Rb2SnTe2 (Cmc21) / r2SCAN+rVV10 / per-atom electron population of the occupied Rb(4p) states 6.0 / centre of gravity of the occupied Rb 4p states with respect to the top of the valence band -11.23 eV / per-atom electron population of the occupied Sn(5s) states 1.7 / centre of gravity of the occupied Sn 5s states with respect to the top of the valence band -6.11 eV / per-atom electron population of the occupied Sn(5p) states 2.2 / per-atom electron population of the occupied Te(5s) states 1.8
Ti12In3Bi (Pmmm) / r2SCAN / per-atom electron population of the occupied Ti(3d) states 2.9 / mean energy of the filled titanium 3d states measured from the Fermi level -1.22 eV / per-atom electron population of the occupied In(5s) states 1.2 / mean energy of the filled indium 5s states measured from the Fermi level -6.29 eV / per-atom electron population of the occupied In(5p) states 2.9 / mean energy of the filled indium 5p states measured from the Fermi level -2.26 eV
Ca2Os2Ge2C (C2/m) / r2SCAN / per-atom electron population of the occupied Os(5d) states 7.1 / mean energy of the filled osmium 5d states measured from the Fermi level -3.03 eV / per-atom electron population of the occupied Ge(4s) states 1.5 / mean energy of the filled germanium 4s states measured from the Fermi level -9.08 eV / per-atom electron population of the occupied Ge(4p) states 3.2 / mean energy of the filled germanium 4p states measured from the Fermi level -3.32 eV
InNb4O5F (P4/mmm) / r2SCAN / per-atom electron population of the occupied O(2p) states 4.8 / mean energy of the filled oxygen 2p states measured from the Fermi level -5.74 eV / per-atom electron population of the occupied F(2p) states 5.6 / mean energy of the filled fluorine 2p states measured from the Fermi level -7.03 eV
RbNaTlF3 (P21/m) / r2SCAN / per-atom electron population of the occupied F(2p) states 5.8 / centre of gravity of the occupied F 2p states with respect to the top of the valence band -1.72 eV
Tl3OsF8 (P63mc) / r2SCAN / per-atom electron population of the occupied Tl(6s) states 1.9 / centre of gravity of the occupied Tl 6s states with respect to the top of the valence band -2.56 eV / per-atom electron population of the occupied Tl(6p) states 0.4 / centre of gravity of the occupied Tl 6p states with respect to the top of the valence band -3.17 eV / per-atom electron population of the occupied Os(5d) states 5.0 / centre of gravity of the occupied Os 5d states with respect to the top of the valence band -5.43 eV
Cs2ThPuS4 (P2/m) / r2SCAN+rVV10 / per-atom electron population of the occupied Pu(5f) states 5.5 / mean energy of the filled plutonium 5f states measured from the Fermi level -0.74 eV / per-atom electron population of the occupied S(3p) states 4.7 / mean energy of the filled sulfur 3p states measured from the Fermi level -4.04 eV
Sc2Co5InSi2 (P4/mbm) / r2SCAN / per-atom electron population of the occupied Sc(3d) states 1.9 / mean energy of the filled scandium 3d states measured from the Fermi level -2.16 eV / per-atom electron population of the occupied Co(3d) states 8.0 / mean energy of the filled cobalt 3d states measured from the Fermi level -1.99 eV / per-atom electron population of the occupied In(5s) states 1.2 / mean energy of the filled indium 5s states measured from the Fermi level -6.41 eV
Mg2Cu (I4/mcm) / r2SCAN / per-atom electron population of the occupied Cu(3d) states 9.8 / mean energy of the filled copper 3d states measured from the Fermi level -3.33 eV
K3Pa2NpN6 (C2/m) / r2SCAN / per-atom electron population of the occupied K(3p) states 6.0 / centre of gravity of the occupied K 3p states with respect to the top of the valence band -14.78 eV / per-atom electron population of the occupied Pa(6d) states 1.9 / centre of gravity of the occupied Pa 6d states with respect to the top of the valence band -3.06 eV / per-atom electron population of the occupied Pa(5f) states 1.6 / centre of gravity of the occupied Pa 5f states with respect to the top of the valence band -1.88 eV
KSr2UO5 (Immm) / r2SCAN+U / per-atom electron population of the occupied O(2p) states 4.9 / centre of gravity of the occupied O 2p states with respect to the top of the valence band -2.79 eV
InSnVCl6 (P312) / r2SCAN+U+rVV10 / per-atom electron population of the occupied In(5s) states 1.9 / centre of gravity of the occupied In 5s states with respect to the top of the valence band -2.17 eV / per-atom electron population of the occupied In(5p) states 0.7 / per-atom electron population of the occupied Sn(5s) states 1.9 / centre of gravity of the occupied Sn 5s states with respect to the top of the valence band -4.98 eV / per-atom electron population of the occupied Sn(5p) states 1.3
CsK4Cu3F12 (Im-3) / r2SCAN / per-atom electron population of the occupied Cs(5p) states 5.9 / mean energy of the filled cesium 5p states measured from the Fermi level -7.22 eV / per-atom electron population of the occupied K(3p) states 6.0 / mean energy of the filled potassium 3p states measured from the Fermi level -11.13 eV / per-atom electron population of the occupied Cu(3d) states 8.9 / mean energy of the filled copper 3d states measured from the Fermi level -2.29 eV
ScTi2N3 (Immm) / r2SCAN / per-atom electron population of the occupied Sc(3d) states 1.6 / mean energy of the filled scandium 3d states measured from the Fermi level -4.42 eV / per-atom electron population of the occupied Ti(3d) states 2.4 / mean energy of the filled titanium 3d states measured from the Fermi level -3.95 eV / per-atom electron population of the occupied N(2p) states 4.2 / mean energy of the filled nitrogen 2p states measured from the Fermi level -4.99 eV
LaTaN2 (R-3m) / r2SCAN / per-atom electron population of the occupied La(5d) states 1.8 / mean energy of the filled lanthanum 5d states measured from the Fermi level -3.06 eV / per-atom electron population of the occupied La(4f) states 0.3 / mean energy of the filled lanthanum 4f states measured from the Fermi level -2.45 eV / per-atom electron population of the occupied Ta(5d) states 2.9 / mean energy of the filled tantalum 5d states measured from the Fermi level -4.59 eV
MnCu5In2 (P4/mmm) / r2SCAN / per-atom electron population of the occupied Mn(3d) states 5.6 / mean energy of the filled manganese 3d states measured from the Fermi level -3.33 eV / per-atom electron population of the occupied Cu(3d) states 9.8 / mean energy of the filled copper 3d states measured from the Fermi level -3.30 eV / per-atom electron population of the occupied In(5s) states 1.3 / mean energy of the filled indium 5s states measured from the Fermi level -6.63 eV
Pd2CuIn3 (P4/mmm) / r2SCAN / per-atom electron population of the occupied Pd(4d) states 9.4 / mean energy of the filled palladium 4d states measured from the Fermi level -3.44 eV / per-atom electron population of the occupied Cu(3d) states 9.8 / mean energy of the filled copper 3d states measured from the Fermi level -3.45 eV / per-atom electron population of the occupied In(5s) states 1.0 / mean energy of the filled indium 5s states measured from the Fermi level -6.65 eV
Ni8Si2As (C2/m) / r2SCAN / per-atom electron population of the occupied Ni(3d) states 8.9 / mean energy of the filled nickel 3d states measured from the Fermi level -2.04 eV / per-atom electron population of the occupied Si(3p) states 3.1 / mean energy of the filled silicon 3p states measured from the Fermi level -4.85 eV / per-atom electron population of the occupied As(4s) states 1.6 / mean energy of the filled arsenic 4s states measured from the Fermi level -12.86 eV
LaY4Rh5 (P4/mmm) / r2SCAN / per-atom electron population of the occupied Rh(4d) states 8.4 / mean energy of the filled rhodium 4d states measured from the Fermi level -2.35 eV
Ba2Au4Sn3Ge (P-4m2) / r2SCAN / per-atom electron population of the occupied Ba(5p) states 6.0 / mean energy of the filled barium 5p states measured from the Fermi level -13.63 eV / per-atom electron population of the occupied Au(5d) states 9.7 / mean energy of the filled gold 5d states measured from the Fermi level -4.82 eV / per-atom electron population of the occupied Sn(5s) states 1.7 / mean energy of the filled tin 5s states measured from the Fermi level -7.30 eV
TaCoAs (Pnma) / r2SCAN / per-atom electron population of the occupied As(4p) states 3.7 / mean energy of the filled arsenic 4p states measured from the Fermi level -5.89 eV
Y4CoNi3 (Pmm2) / r2SCAN / per-atom electron population of the occupied Y(4d) states 2.1 / mean energy of the filled yttrium 4d states measured from the Fermi level -1.95 eV / per-atom electron population of the occupied Co(3d) states 7.8 / mean energy of the filled cobalt 3d states measured from the Fermi level -2.15 eV / per-atom electron population of the occupied Ni(3d) states 8.9 / mean energy of the filled nickel 3d states measured from the Fermi level -1.92 eV
Rb2KPu3O12 (R-3m) / r2SCAN+U / per-atom electron population of the occupied Rb(4p) states 6.0 / centre of gravity of the occupied Rb 4p states with respect to the top of the valence band -8.98 eV / per-atom electron population of the occupied K(3p) states 6.0 / centre of gravity of the occupied K 3p states with respect to the top of the valence band -11.59 eV / per-atom electron population of the occupied Pu(6d) states 1.6 / centre of gravity of the occupied Pu 6d states with respect to the top of the valence band -3.40 eV
Sr2Rh4SnSb3 (P-4m2) / r2SCAN / per-atom electron population of the occupied Rh(4d) states 8.6 / mean energy of the filled rhodium 4d states measured from the Fermi level -2.50 eV / per-atom electron population of the occupied Sn(5s) states 1.5 / mean energy of the filled tin 5s states measured from the Fermi level -7.74 eV / per-atom electron population of the occupied Sn(5p) states 2.8 / mean energy of the filled tin 5p states measured from the Fermi level -3.19 eV